Calculated properties

GGA-PBEsol predicts that MnCoP4 in P2/m has a crystallographic density D_x of 5.261 g/cm^3, a mean distance to the closest neighbouring atom of 2.236 Å, a cell length a of 4.965 Å, a b lattice parameter of 2.687 Å, a cell length c of 5.625 Å and a β angle of the conventional unit cell of 90.10 °.

GGA-PBE gives GaScAs2 in R3m a crystallographic density D_x of 4.156 g/cm^3, a mean distance to the closest neighbouring atom of 2.543 Å, a cell length a of 4.154 Å, a cell length c of 21.21 Å and a mean interatomic distance between scandium and its 4 nearest neighbouring atoms of 2.631 Å.

GGA-PBE predicts that CoPd in P-6m2 has a crystallographic density D_x of 10.26 g/cm^3, a mean distance to the closest neighbouring atom of 2.635 Å, a cell length a of 2.696 Å, a cell length c of 4.253 Å and a mean interatomic distance between palladium and its 12 nearest neighbouring atoms of 2.665 Å.

GGA-PBE predicts that ordered HgSe0.5S0.5 in P3m1 has a crystallographic density D_x of 7.351 g/cm^3, a mean distance to the closest neighbouring atom of 2.630 Å, a cell length a of 4.337 Å, a cell length c of 7.104 Å and a mean interatomic distance between sulfur and its 4 nearest neighbouring atoms of 2.622 Å.

GGA-PBE gives SnPbSTe in Pm (4 + 4 superlattice) a crystallographic density D_x of 6.240 g/cm^3, a mean distance to the closest neighbouring atom of 2.856 Å, a cell length a of 4.593 Å, a b lattice parameter of 4.362 Å, a cell length c of 25.85 Å and a β angle of the conventional unit cell of 93.42 °.

rVV10 predicts that Ge4S2TeSe in Pm (1 + 1 superlattice) has a crystallographic density D_x of 4.633 g/cm^3, a mean distance to the closest neighbouring atom of 2.532 Å, a cell length a of 4.581 Å, a b lattice parameter of 3.917 Å, a cell length c of 11.21 Å and a β angle of the conventional unit cell of 90.33 °.

GGA-PBEsol predicts that Li4ZnFeO4 in P-3m1 (1 + 1 superlattice) has a crystallographic density D_x of 4.117 g/cm^3, a mean distance to the closest neighbouring atom of 1.951 Å, a cell length a of 3.100 Å, a cell length c of 10.32 Å, a mean interatomic distance between iron and its 6 nearest neighbouring atoms of 2.184 Å and a mean interatomic distance between zinc and its 6 nearest neighbouring atoms of 2.172 Å.

rev-vdW-DF2 predicts that TiMoSe2S2 in P3m1 (4 + 4 superlattice) has a crystallographic density D_x of 5.134 g/cm^3, a mean distance to the closest neighbouring atom of 2.487 Å, a cell length a of 3.308 Å, a cell length c of 24.97 Å, a mean interatomic distance between sulfur and its 3 nearest neighbouring atoms of 2.439 Å and a mean interatomic distance between selenium and its 3 nearest neighbouring atoms of 2.536 Å.